First-principles data

* Cu3TaO4 (space group I-4): r2SCAN meta-GGA mean atomic volume 13.0 Å³ per atom
* ZnNbN (space group Cm): r2SCAN meta-GGA mean atomic volume 12.3 Å³ per atom